{"compound": "LiSeTl", "space_group": "No. 129", "method": "r2SCAN+rVV10", "average in-plane hole effective mass [m_0]": 0.81}
{"compound": "P2Se6Sn2", "space_group": "No. 148", "method": "r2SCAN+rVV10", "average in-plane hole effective mass [m_0]": 0.44}
{"compound": "LaI5", "space_group": "P21/m", "method": "r2SCAN+rVV10", "average in-plane hole effective mass [m_0]": 0.58}
{"compound": "YSc2Se3I3", "space_group": "Pmmn", "method": "r2SCAN+rVV10", "average in-plane hole effective mass [m_0]": 0.48}
{"compound": "AlSbSe3", "space_group": "No. 36", "method": "r2SCAN+rVV10", "average in-plane hole effective mass [m_0]": 0.72}